Simulation summary

According to r2SCAN+rVV10, the (111) surface of GaSbS3 (Pnma) (ending in S (out of GaS) over GaS, SbS, Ga (out of GaS) and S) has a mean tensile surface stress (τ_11 + τ_22)/2 of 0.1 N/m. According to r²SCAN, the (100) surface of Ga2Ti7O6 (C2/m) (ending in O over Ti) has a mean tensile surface stress (τ_11 + τ_22)/2 of -1.8 N/m. According to r2SCAN+U, a Na3Mn2SbO6(010) slab (C2/m, monoclinic) (NaMn termination above 2 O) has a mean tensile surface stress (τ_11 + τ_22)/2 of 1.0 N/m. At the r2SCAN+rVV10 level, a rock-salt NaBr(210) slab (Fm-3m, cubic) (NaBr termination above NaBr) shows a mean tensile surface stress (τ_11 + τ_22)/2 of 0.2 N/m. According to r2SCAN+rVV10, a CsTmZnTe3(001) slab (Cmcm, orthorhombic) (a half-occupied layer of CsZnTe termination above Te) (remark: 4f levels left out) has a mean tensile surface stress (τ_11 + τ_22)/2 of 0.1 N/m. According to r²SCAN, a SrAuIn(100) slab (Pnma, orthorhombic) (Sr termination above In) has a mean tensile surface stress (τ_11 + τ_22)/2 of 0.6 N/m. According to r2SCAN+rVV10, the (10-10) surface of Rb6HgSe4 (P63mc) (ending in Rb over 2 Rb) has a mean tensile surface stress (τ_11 + τ_22)/2 of 0.0 N/m. At the r²SCAN level, a WFeB(100) slab (Pnma, orthorhombic) (B termination above Fe) shows a mean tensile surface stress (τ_11 + τ_22)/2 of 4.6 N/m. At the r2SCAN+rVV10 level, a cubic GeTe(110) slab (Fm-3m, cubic) (a half-occupied layer of GeTe termination above GeTe) shows a mean tensile surface stress (τ_11 + τ_22)/2 of -0.2 N/m. At the r²SCAN level, a TaNiB2(101) slab (Pnma, orthorhombic) (2 Ni termination above 2 B) shows a mean tensile surface stress (τ_11 + τ_22)/2 of 3.4 N/m. According to r2SCAN+rVV10, the (001) surface of AgIn3Sb2Te2 (P-4m2) (ending in half a plane of Ag over Te) has a mean tensile surface stress (τ_11 + τ_22)/2 of 0.3 N/m. At the r²SCAN level, a HfFe2Si2(011) slab (Pbcm, orthorhombic) (Hf termination above Si) shows a mean tensile surface stress (τ_11 + τ_22)/2 of 2.2 N/m. According to r²SCAN, a Nd(HCO2)3(11-20) slab (R3m, rhombohedral) (O termination above H, C and O) (remark: 4f levels left out) has a mean tensile surface stress (τ_11 + τ_22)/2 of 0.3 N/m. According to r²SCAN, the (110) surface of YCu2O4 (I41/a) (ending in half a plane of Y over O) has a mean tensile surface stress (τ_11 + τ_22)/2 of 1.9 N/m. According to r2SCAN+rVV10, the (102) surface of HgCd3Te4 (I-42m) (ending in HgCd3Te4 over HgCd3Te4) has a mean tensile surface stress (τ_11 + τ_22)/2 of 0.3 N/m. At the r²SCAN level, an YbCu(100) slab (Pnma, orthorhombic) (Yb termination above Cu) shows a mean tensile surface stress (τ_11 + τ_22)/2 of 0.9 N/m. At the r²SCAN level, a LaIr3B2(10-11) slab (P6/mmm, hexagonal) (a half-occupied layer of Ir termination above B) shows a mean tensile surface stress (τ_11 + τ_22)/2 of 0.7 N/m. At the r²SCAN level, the (021) facet of CaNi2O3(O2) (Pmmn, orthorhombic) (2 O termination above O) shows a mean tensile surface stress (τ_11 + τ_22)/2 of 0.3 N/m. According to r2SCAN+rVV10, the (100) surface of Tl2Hg3S4 (C2/c) (ending in TlS over S) has a mean tensile surface stress (τ_11 + τ_22)/2 of 0.3 N/m. According to r²SCAN, an Y6Co2Zn(011) slab (Immm, orthorhombic) (a half-occupied layer of Zn termination above Y) has a mean tensile surface stress (τ_11 + τ_22)/2 of 0.9 N/m. According to r²SCAN, the (20-1) surface of Sr3Ga3Al (C2/m) (ending in Sr over Sr and SrGa) has a mean tensile surface stress (τ_11 + τ_22)/2 of 1.0 N/m. At the r²SCAN level, an YPd3S4(111) slab (Pm-3n, cubic) (a half-occupied layer of Y termination above Pd3S4) shows a mean tensile surface stress (τ_11 + τ_22)/2 of 1.4 N/m. According to r²SCAN, a SrIn3(0001) slab (P63/mmc, hexagonal) (SrIn3 termination above SrIn3) has a mean tensile surface stress (τ_11 + τ_22)/2 of 0.3 N/m. According to r²SCAN, the (001) surface of TiPdSi (Pnma) (ending in Ti over Si) has a mean tensile surface stress (τ_11 + τ_22)/2 of 1.6 N/m. At the r²SCAN level, a GdCo2Si2(101) slab (I4/mmm, tetragonal) (Si termination above Co) shows a mean tensile surface stress (τ_11 + τ_22)/2 of 1.2 N/m. According to r²SCAN, the (10-10) surface of BaPd5 (P6/mmm) (ending in half a plane of BaPd over Pd) has a mean tensile surface stress (τ_11 + τ_22)/2 of 1.1 N/m. According to r²SCAN, a MnNi3Al2(01-12) slab (P-3m1, trigonal) (MnNi3Al2 termination above MnNi3Al2) has a mean tensile surface stress (τ_11 + τ_22)/2 of 2.6 N/m. At the r²SCAN level, a Sm2BiO2(001) slab (I4/mmm, tetragonal) (a half-occupied layer of Bi termination above Sm) shows a mean tensile surface stress (τ_11 + τ_22)/2 of -0.3 N/m. According to r²SCAN, the (101) surface of Sc2RuIn (P4/mmm) (ending in half a plane of Ru over Sc) has a mean tensile surface stress (τ_11 + τ_22)/2 of 0.8 N/m. According to r²SCAN, the (110) surface of Ti3Si (P42/n) (ending in 2 Ti over Si) has a mean tensile surface stress (τ_11 + τ_22)/2 of -0.3 N/m. At the r²SCAN level, a LaPt3Ga4(100) slab (P4/mmm, tetragonal) (a half-occupied layer of Pt2Ga2 termination above LaPtGa2) shows a mean tensile surface stress (τ_11 + τ_22)/2 of 0.3 N/m. According to r2SCAN+rVV10, a K5AuP2(10-11) slab (P63/mmc, hexagonal) (K termination above K, K and KP) has a mean tensile surface stress (τ_11 + τ_22)/2 of 0.3 N/m.